r²SCAN+rVV10 with independent particles and HSE06's gap, at long wavelengths gives BaKNa₃P₂ (R3m) a static birefringence Δn (IPA) of 0.106 and a zero-frequency IPA refractive index n(0) of 2.63. r²SCAN+rVV10 with independent particles and HSE06's gap, at long wavelengths predicts that Mo₃S₄Se₂ (P6̄2m) has a static birefringence Δn (IPA) of 0.804 and a zero-frequency IPA refractive index n(0) of 3.28. r²SCAN+rVV10 with independent particles and HSE06's gap, at long wavelengths gives Br₂ClCs (R3m) a static birefringence Δn (IPA) of 0.877 and a zero-frequency IPA refractive index n(0) of 1.99. r²SCAN+rVV10 with independent particles and HSE06's gap, at long wavelengths predicts that Br₂CsF (P4/mmm) has a static birefringence Δn (IPA) of 0.765 and a zero-frequency IPA refractive index n(0) of 1.85. r²SCAN+rVV10 with independent particles and HSE06's gap, at long wavelengths gives KNb2Cl11 (P-1) a static birefringence Δn (IPA) of 0.086 and a zero-frequency IPA refractive index n(0) of 2.05. r²SCAN with independent particles and G0W0's gap, at long wavelengths gives CaAl2O4 (P63) a static birefringence Δn (IPA) of 0.009 and a zero-frequency IPA refractive index n(0) of 1.59. As measured, CaAl2O4 (P21/c) has a size of the birefringence of 0.02 (single crystal, at 589 nm) and a refractive index of 1.643 (at 589 nm, single value). r²SCAN with independent particles and HSE06's gap, at long wavelengths predicts that KO₆Te₂Y (Pnma) has a static birefringence Δn (IPA) of 0.095 and a zero-frequency IPA refractive index n(0) of 1.86. r²SCAN+rVV10 with independent particles and HSE06's gap, at long wavelengths predicts that Ca₄NO₄Y (I4/mmm) has a static birefringence Δn (IPA) of 0.109 and a zero-frequency IPA refractive index n(0) of 2.06. r²SCAN+rVV10 with independent particles and HSE06's gap, at long wavelengths predicts that Br₄ClCs (P2₁/m) has a static birefringence Δn (IPA) of 0.676 and a zero-frequency IPA refractive index n(0) of 2.07. r²SCAN+rVV10 with independent particles and HSE06's gap, at long wavelengths gives AgCsO₂ (Cmcm) a static birefringence Δn (IPA) of 0.573 and a zero-frequency IPA refractive index n(0) of 1.98. r²SCAN+rVV10 with independent particles and HSE06's gap, at long wavelengths predicts that Br₃In (C2/m) has a static birefringence Δn (IPA) of 0.025 and a zero-frequency IPA refractive index n(0) of 2.00. r²SCAN with independent particles and r²SCAN's gap, at long wavelengths predicts that Sr3SbAs (R-3) has a static birefringence Δn (IPA) of 0.085 and a zero-frequency IPA refractive index n(0) of 2.69. r²SCAN+rVV10 with independent particles and HSE06's gap, at long wavelengths predicts that Br₂Cl₂Se (P2/c) has a static birefringence Δn (IPA) of 0.405 and a zero-frequency IPA refractive index n(0) of 2.47. r²SCAN+rVV10 with independent particles and HSE06's gap, at long wavelengths predicts that ClI (P2₁/c) has a static birefringence Δn (IPA) of 0.592 and a zero-frequency IPA refractive index n(0) of 2.35. r²SCAN with independent particles and HSE06's gap, at long wavelengths predicts that BF₅In₂ (P1̄) has a static birefringence Δn (IPA) of 0.603 and a zero-frequency IPA refractive index n(0) of 1.95. r²SCAN with independent particles and HSE06's gap, at long wavelengths predicts that Ba15Be4O12Te7 (P-3m1) has a static birefringence Δn (IPA) of 0.165 and a zero-frequency IPA refractive index n(0) of 2.08. r²SCAN+D4 with independent particles and r²SCAN+D4's gap, at long wavelengths gives HgI₂ (Pna2₁) a static birefringence Δn (IPA) of 0.036 and a zero-frequency IPA refractive index n(0) of 2.38. Experimentally, HgI2 (P42/nmc) has a refractive index of 2.5 (at 589 nm). Experimentally, HgI2 (tetragonal, P42/nmc) has a size of the birefringence of 0.293 (at 589 nm). r²SCAN+rVV10 with independent particles and HSE06's gap, at long wavelengths predicts that BrSbSe (Pnma) has a static birefringence Δn (IPA) of 0.390 and a zero-frequency IPA refractive index n(0) of 2.99. r²SCAN with independent particles and HSE06's gap, at long wavelengths gives RbP4N7 (Pnma) a static birefringence Δn (IPA) of 0.037 and a zero-frequency IPA refractive index n(0) of 1.95. r²SCAN+rVV10 with independent particles and HSE06's gap, at long wavelengths predicts that K₃Se₄Ta (I4̄3m) has a static birefringence Δn (IPA) of 0.000 and a zero-frequency IPA refractive index n(0) of 2.16. r²SCAN+rVV10 with independent particles and HSE06's gap, at long wavelengths predicts that Cl₃CsSn (Cmcm) has a static birefringence Δn (IPA) of 0.191 and a zero-frequency IPA refractive index n(0) of 2.00. r²SCAN with independent particles and HSE06's gap, at long wavelengths gives Mo₃O₈Zn₂ (P6₃mc) a static birefringence Δn (IPA) of 0.495 and a zero-frequency IPA refractive index n(0) of 2.59. r²SCAN+rVV10 with independent particles and HSE06's gap, at long wavelengths gives CsNbS₂ (P6₃/mmc) a static birefringence Δn (IPA) of 0.819 and a zero-frequency IPA refractive index n(0) of 3.37. r²SCAN+rVV10 with independent particles and HSE06's gap, at long wavelengths gives K₂P₆Sr (P6/mmm) a static birefringence Δn (IPA) of 0.578 and a zero-frequency IPA refractive index n(0) of 2.52. r²SCAN with independent particles and HSE06's gap, at long wavelengths gives O₅Se₂Zn (Pbcn) a static birefringence Δn (IPA) of 0.084 and a zero-frequency IPA refractive index n(0) of 1.98. r²SCAN+rVV10 with independent particles and HSE06's gap, at long wavelengths predicts that NaCuCO3 (Ibca) has a static birefringence Δn (IPA) of 0.109 and a zero-frequency IPA refractive index n(0) of 1.89. r²SCAN+rVV10 with independent particles and r²SCAN+rVV10's gap, at long wavelengths predicts that ordered CdSn₀.₅Si₀.₅P₂ (I4̄) has a static birefringence Δn (IPA) of 0.004 and a zero-frequency IPA refractive index n(0) of 3.23. r²SCAN+rVV10 with independent particles and HSE06's gap, at long wavelengths gives Ge₂S₃ (Cmcm) a static birefringence Δn (IPA) of 0.040 and a zero-frequency IPA refractive index n(0) of 2.40. As measured, Ge2S3 (amorphous) has a refractive index of 2.3. r²SCAN+rVV10 with independent particles and HSE06's gap, at long wavelengths gives F₅SbSr (Pbcm) a static birefringence Δn (IPA) of 0.046 and a zero-frequency IPA refractive index n(0) of 1.62. r²SCAN with independent particles and HSE06's gap, at long wavelengths predicts that SnWO4 (P21/c) has a static birefringence Δn (IPA) of 0.132 and a zero-frequency IPA refractive index n(0) of 2.32. r²SCAN+rVV10 with independent particles and HSE06's gap, at long wavelengths predicts that CdNa₄P₂ (R3̄m) has a static birefringence Δn (IPA) of 0.616 and a zero-frequency IPA refractive index n(0) of 2.41. r²SCAN+rVV10 with independent particles and HSE06's gap, at long wavelengths gives B₂Se₆Sr₃ (R3̄c) a static birefringence Δn (IPA) of 0.362 and a zero-frequency IPA refractive index n(0) of 2.25.